* Ga2AlB2N5 (space group Imm2), shear strain of +5.4% between the [010] and [001] directions: DFT-PBEsol electron effective mass 0.43 electron masses